First-principles data

Rh(hfac)(CO)2 adsorbed on Rh(211) precovered with 5.6 CH3 per nm², 1.78 nm² cell, hfac: hexafluoroacetylacetonate
functional: rev-vdW-DF2
net Bader charge of the adsorbate: -1.00 e
ΔΦ (after minus before adsorption): 0.71 eV
maximum harmonic vibrational wavenumber of the adsorbate: 2961 cm⁻¹

CH3 on Ru(0001) with 3.1 Me-amd nm⁻² preadsorbed, 1.59 nm² cell, Me-amd: N,N'-dimethylacetamidinate
functional: RPBE//rev-vdW-DF2
remark: the same calculation in rev-vdW-DF2 missed its lab check on clean surfaces; the clean surface's cell may differ in width
change in E_ads with respect to the pristine surface (positive = less strongly bound): 1.11 eV

Ta_Zr in a-Cu50Zr50, averaged over sites
functional: PBEsol on r²SCAN geometries
remark: not checked against measurements; a learned potential made the glass; only 1 site gave a value
E_sub with μ_Ta and μ_Zr set to the bulk elements: 0.70 eV

α-cristobalite SiO2(101) with 4.9 single silanols per nm², Al atom (bonded to 3 N, and to O of the surface) of intact adsorbed Al(NEt2)3, coverage 0.61 per nm²
functional: PBEsol ΔSCF on r²SCAN+rVV10 geometries
remark: its lab check passed, but had no case like this; its calibration, in a metal, may not carry over; at best metastable, as a reacted form is lower
binding energy Eb of the aluminum 2p3/2 level with respect to the vacuum level of the surface without adsorbates (calibrated to one measured line): 78.90 eV

4H-SiC (P63mc), vacancy of Si next to interstitial O, on the hexagonal site of Si, net spin 1 μB at charge +1 and 0 μB at charge 0
functional: HISS
remark: the same atoms are lower as another defect; the spin is unsure; may be a broken-symmetry spin state
mass-weighted displacement ΔQ between charge states +1 and 0: 2.88 amu^½ Å
ΔR_max between charge states +1 and 0: 0.46 Å

α-quartz GeO2 (P3121), Hf on Ge's site next to a vacancy of Ge, charge -1, spin 1/2, about C1 symmetry, nucleus: O with 1 O at 1.31 Å and 1 Hf at 2.57 Å, part of the defect and with the most spin
functional: DD-PBE0 on HSE06 geometries
isotropic hyperfine interaction with the oxygen-17 nucleus: -62.4 MHz
¹⁷O dipolar hyperfine coupling T (A∥ = a_iso + 2T): -118 MHz
¹⁷O quadrupole coupling constant: 18.1 MHz
site spin magnetisation (Voronoi-cell integration): 0.678 electrons

(Ca, Zr)-codoped w-GaN with Ca on 16.7% and Zr on 16.7% of cation sites, film orientation (0001), biaxial strain +2%, one Ga32Ca8Zr8N48 SQS, switching path: uniform, via layered hexagonal
functional: HSE06 on r²SCAN+rVV10 geometries
remark: not checked against measurements
switching barrier Eb: 255.0 meV per formula unit

aqueous reaction HF + C6H5F3Si (SMILES F[Si](F)(F)c1ccccc1) → SiF4 + C6H6 (SMILES c1ccccc1), undissociated solutes at 1 mol L⁻¹ in pure water, no explicit solvent molecules
functional: r²SCAN-D4/SMD//B3LYP-D4
remark: checked against only a few measurements; the continuum hydrates HF too weakly
ΔG of reaction (25 °C): -117.7 kJ/mol

MoOCl4 adsorbed on Mo(110) precovered with 10.7 CO per nm², 1.12 nm² cell
functional: r²SCAN+rVV10//rev-vdW-DF2
remark: the same calculation in rev-vdW-DF2 missed its lab check on clean surfaces; a pose with a barely broken bond is lower; an adsorbed state may be short-lived; it may split as it lands; it binds differently on the clean surface
change in E_ads with respect to the pristine surface (positive = less strongly bound): 6.40 eV

MgO (Fm-3m), Tc on Mg's site, charge +3, spin 1, about D4h symmetry, nucleus: O with 6 Mg at 2.08 to 2.14 Å, 3.6 Å from the atom with the most spin, mean of 8 alike
functional: hybrid DFT (HSE06)
isotropic hyperfine interaction with the oxygen-17 nucleus: -0.24 MHz
¹⁷O dipolar hyperfine coupling T (A∥ = a_iso + 2T): 0.20 MHz
¹⁷O quadrupole coupling constant: -0.17 MHz
electric field gradient asymmetry parameter: 0.23
site spin magnetisation (Voronoi-cell integration): 0.000 electrons

amorphous SiOₓ with x = 1.75 (modelled as Si40O70), one NH3 molecule, at one cell's bottleneck, in a ring of 7 Si and 7 O atoms, centred 1.78 Å from the nearest atom of the undisturbed glass, closest contact N to Si 1.93 Å
functional: r²SCAN+rVV10
remark: the glass is a bond-switching model
distance covered in the barrier-crossing hop: 3.0 Å
maximum net displacement of a glass atom in the jump over the barrier: 0.5 Å
activation energy for that single hop out of the shallower well (coarser computational settings): 0.47 eV
diffusion barrier of that individual hop from its more stable site, with coarser settings: 0.76 eV

adsorbate-free Co(0001), C atom (bonded to H, 2 C and Mg; one of 3 alike) of intact adsorbed MgCp2, areal coverage of 1.19 per square nanometer
functional: r²SCAN on r²SCAN+rVV10 geometries
remark: partly dissociated, with a bond stretched by over 18%; at best metastable, as a reacted form is lower
C Bader charge (ground state): -0.23 e
final-state Bader charge of C, including the core-hole charge: -1.32 e
number of electrons gained by the adsorbate on core-hole formation from Bader analysis, which overestimates the charge transfer: 0.67

elementary step CH3CH(CH2)NCCH3* → CH3C(CH2)NCCH3* + H* at the Co/Si-terminated (110) surface of CoSi2
functional: harmonic transition-state theory on RPBE//rev-vdW-DF2
log10 k_fwd (s⁻¹) at 200 °C: 1.9
log10 k_fwd (s⁻¹) at 300 °C: 3.8
log10 k_fwd (s⁻¹) at 400 °C: 5.1

B diffusion along the Σ5 (001) twist grain boundary in bcc W
functional: DFT (PBEsol)
remark: the same calculation in r2SCAN missed its lab check
segregation energy relative to the most stable site in bulk W (negative = favourable): -4.32 eV

one hydrogen atom introduced into the amorphous Ta4N structure, without quantum tunnelling, averaged across cells
functional: RPBE + harmonic transition-state theory on rescaled r²SCAN geometries and vibrations
remark: not checked against measurements; for H in metallic glasses such barriers are mostly above the measured ones; a learned potential made the glass; may be off by several orders of magnitude
log₁₀(D/m² s⁻¹) at 25 °C: -17.5
log₁₀(D/m² s⁻¹) at 100 °C: -15.3
log₁₀(D/m² s⁻¹) at 400 °C: -11.4

ruthenium monosilicide (#221), [100] tensile test at a constant confining pressure of 8 GPa, other stresses relaxed, stress and strain measured from the hydrostatically compressed state
functional: RPBE
remark: past the first instability in r2SCAN
true stress at 10% elongation: 27.7 GPa
true stress at 12.5% elongation: 26.9 GPa